{"compound": "InSbTe3", "system": "two-dimensional crystal, fixed BiSbTe3 cell", "method": "LDA", "remark": "doubtful", "WF [eV]": 5.41}
{"compound": "Sn2TiHfO8", "space_group": "P3m1, #156", "system": "+1.5% axial strain in the [0001] direction", "method": "PBEsol", "remark": "doubtful", "CBM effective mass [m0]": 5.62}
{"compound": "4H-Si", "space_group": "P6_3/mmc, #194", "method": "r2SCAN+rVV10", "calculated minimum vertical band gap [eV]": 1.604, "expt.": "Si (phase not stated): smallest direct gap 3.4 eV (4 K)"}
{"compound": "HfSi3O8", "space_group": "Fmm2, #42", "method": "PBE", "remark": "doubtful", "hole effective mass (harmonic mean over directions) [m0]": 1.876}
{"compound": "V2MoNbO8", "space_group": "Pmmm, #47", "system": "(001) biaxial strain, ε = +1.6%", "method": "SevenNet-l3i5 (machine-learned potential)", "E_strained − E_unstrained [meV atom⁻¹]": 2.617, "half-trace of the in-plane stress tensor (compression negative) [GPa]": 5.020}
{"compound": "BiTe3", "space_group": "R3m, #160", "method": "PBE+D4", "atomic volume [Å³ per atom]": 32.4}
{"compound": "CuCdSn2O6", "space_group": "R3", "system": "at 10 GPa", "method": "PBEsol", "magnetic moment per atom [μ_B/atom]": 0.10}
{"compound": "CdZn3S4", "space_group": "P-43m", "system": "on the lattice of CdZn3Se4", "method": "Stillinger-Weber (force field)", "G_Hill [GPa]": 32.67, "polycrystalline Young's modulus (Hill) [GPa]": 81.35, "c11 [GPa]": 88.60, "c12 [GPa]": 35.46, "c44 [GPa]": 37.51}
{"compound": "In2AlAs2Sb", "space_group": "P3m1", "system": "at 6 GPa", "method": "PBE0", "calculated minimum vertical band gap [eV]": 1.098}
{"compound": "Sn3Ge5", "space_group": "Cm, #8", "method": "PBE", "D(EF) [states/eV per atom]": 0.054}
{"compound": "WVN2", "space_group": "P-3m1, #164", "system": "fixed CrWN2 cell", "method": "PET-OMat-S (machine-learned potential)", "remark": "without LO-TO splitting", "highest optical phonon frequency at Γ [cm⁻¹]": 602}
{"compound": "NbHf2TiC4", "space_group": "C2/m, #12", "system": "(100) plane strained biaxially by +1.6%, remaining dimensions unchanged", "method": "PET-OMat-S (machine-learned potential)", "E_strained − E_unstrained [meV atom⁻¹]": 10.65, "half-trace of the in-plane stress tensor (compression negative) [GPa]": 8.820}
{"compound": "FeOF", "space_group": "Pmn2_1, #31", "method": "LDA", "calculated minimum vertical band gap [eV]": 0.988}
{"compound": "AlPN2", "space_group": "R3m, #160", "method": "TPSS", "hole effective mass (harmonic mean over directions) [m0]": 0.422}
{"compound": "GeTiO3", "space_group": "P4mm, #99", "method": "HSEsol", "calculated bandgap energy [eV]": 2.65}
{"compound": "Li2AgF3", "space_group": "P63/mcm", "method": "RPBE+D3", "CBM effective mass [m0]": 0.71}